DFT results

HSE06+D3(BJ) run on C4Se6 in P21/c, at 1 GPa finished: calculated VBM–CBM gap = 1.76 eV